crystal	symmetry	system	theory	remark	result
AlCu2Hf	P6_3/mmc	-	r2SCAN meta-GGA	-	lattice constant a 4.178 Å; lattice constant c 7.915 Å
RuHfSi(010) slab	Pnma	8.1 Å film	HSEsol	doubtful: it includes the strain energy of another functional's geometry	surface energy 3.03 J/m²
RuLaCa2O6	Pc	S substituting for O (site 4 of 6), 1 in 24	HSE12s	not the ground state	theoretical widest gap near the Fermi level 2.605 eV; theoretical gap between filled and empty levels 2.605 eV; net spin moment of the cell 12 μB; largest spin moment on one atom 1.985 μB
LuScCu2O2Se2	P4mm	neutral Cu vacancy, 32-atom cell, from the pure elements	optB86b-vdW	doubtful: it includes the strain energy of another functional's geometry	formation energy -0.05 eV